DFT results

We ran r2SCAN on the F interstitial in Ti<sub>5</sub>VC<sub>5</sub> (C2/m) and found that its binding energy of one added F atom is 4.29 eV, its volume that one added F atom takes up is 2.6 Å³ and its change of the cell's net moment with one F atom added is 0.00 μB. We ran r2SCAN on interstitial F in Zr10Si3Sb3 (P-62m) and found that its binding energy of one added F atom is 4.07 eV, its volume that one added F atom takes up is 0.9 Å³ and its change of the cell's net moment with one F atom added is 0.00 μB. We ran MS2 on interstitial F in NbPd4Pt4 (I4/mmm) and found that its binding energy of one added F atom is -1.89 eV, its volume that one added F atom takes up is 15.0 Å³ and its change of the cell's net moment with one F atom added is 0.00 μB. We ran r2SCAN on the F interstitial in Pt<sub>3</sub>Sn<sub>2</sub>Sb<sub>4</sub> (Pm) (remark: with the framework broken) and found that its binding energy of one added F atom is 2.51 eV. We ran PBEsol on interstitial F in Sc11Ge10 (I4/mmm) and found that its binding energy of one added F atom is 3.22 eV, its volume that one added F atom takes up is 9.8 Å³ and its change of the cell's net moment with one F atom added is 0.00 μB. We ran r2SCAN on the F interstitial in inverse spinel magnesium gallate (Imma) (remark: with one O atom pushed out of its site, with the framework broken) and found that its binding energy of one added F atom is -1.45 eV. When the F interstitial in ScHf<sub>2</sub>N<sub>3</sub> (P-3m1) is calculated with revTPSS, the binding energy of one added F atom is 0.24 eV, the volume that one added F atom takes up is 11.6 Å³ and the change of the cell's net moment with one F atom added is 0.00 μB. We ran r2SCAN on the F interstitial in low-temperature Ru<sub>2</sub>Ge<sub>3</sub> (remark: with the framework broken) and found that its binding energy of one added F atom is -0.23 eV. We ran r2SCAN on the F interstitial in Ni<sub>2</sub>Pd (I4/mmm) and found that its binding energy of one added F atom is 0.35 eV, its volume that one added F atom takes up is 15.9 Å³ and its change of the cell's net moment with one F atom added is 1.67 μB. When the F interstitial in perovskite YRuO<sub>3</sub> is calculated with r2SCAN, the binding energy of one added F atom is 0.56 eV, the volume that one added F atom takes up is 7.8 Å³ and the change of the cell's net moment with one F atom added is 1 μB. When interstitial F in epsilon-Ag3Sn (Pmmn) is calculated with r2SCAN, the binding energy of one added F atom is 1.90 eV, the volume that one added F atom takes up is 18.5 Å³ and the change of the cell's net moment with one F atom added is 0.00 μB. When the F interstitial in ordered Mg<sub>0.75</sub>Cd<sub>0.25</sub>Te (P-4m2) is calculated with r2SCAN+rVV10 (remark: may include the filling of a band), the binding energy of one added F atom is 3.06 eV. We ran r2SCAN+rVV10 on interstitial F in In4As3P (Pmm2) (remark: may include the filling of a band) and found that its binding energy of one added F atom is 2.47 eV. When the F interstitial in Sc<sub>5</sub>WRu<sub>6</sub> (Cmmm) is calculated with r2SCAN, the binding energy of one added F atom is 2.31 eV, the volume that one added F atom takes up is 10.7 Å³ and the change of the cell's net moment with one F atom added is 0.00 μB. We ran r2SCAN on interstitial F in thortveitite-type Sc2Ge2O7 (C2/m) and found that its binding energy of one added F atom is 0.36 eV, its volume that one added F atom takes up is -4.9 Å³ and its change of the cell's net moment with one F atom added is 1 μB. We ran r2SCAN on interstitial F in Fe7Ni5 (Cmmm) and found that its binding energy of one added F atom is 0.02 eV, its volume that one added F atom takes up is 12.7 Å³ and its change of the cell's net moment with one F atom added is 0.70 μB. We ran r2SCAN+rVV10 on interstitial F in Ba2Zn2P3 (C2/m) (remark: may include the filling of a band) and found that its binding energy of one added F atom is 4.04 eV. When the F interstitial in MgZr<sub>4</sub>N<sub>5</sub> (I4/m) is calculated with r2SCAN, the binding energy of one added F atom is 0.66 eV, the volume that one added F atom takes up is 11.4 Å³ and the change of the cell's net moment with one F atom added is 0.00 μB. We ran PBEsol on the F interstitial in Al<sub>5</sub>Ge (Cmmm) (remark: sensitive to the k-mesh) and found that its binding energy of one added F atom is 2.63 eV. We ran r2SCAN on interstitial F in ThMg15 (P-6m2) and found that its binding energy of one added F atom is 4.65 eV, its volume that one added F atom takes up is 8.2 Å³ and its change of the cell's net moment with one F atom added is 0.00 μB. We ran r2SCAN+rVV10 on the F interstitial in ordered Mg<sub>0.2</sub>Hg<sub>0.4</sub>Cd<sub>0.4</sub>Te (I-4m2) (remark: may include the filling of a band) and found that its binding energy of one added F atom is 3.18 eV. When the F interstitial in Hf<sub>3</sub>Al<sub>3</sub>C<sub>5</sub> (P6<sub>3</sub>/mmc) is calculated with r2SCAN, the binding energy of one added F atom is 1.29 eV, the volume that one added F atom takes up is 7.8 Å³ and the change of the cell's net moment with one F atom added is 0.00 μB. When interstitial F in Ta3Al2C (P4132) is calculated with r2SCAN, the binding energy of one added F atom is 0.92 eV, the volume that one added F atom takes up is 8.7 Å³ and the change of the cell's net moment with one F atom added is 0.00 μB. We ran r2SCAN on the F interstitial in magnesium boron nitride (P6<sub>3</sub>/mmc) (remark: may include the filling of a band) and found that its binding energy of one added F atom is 2.19 eV.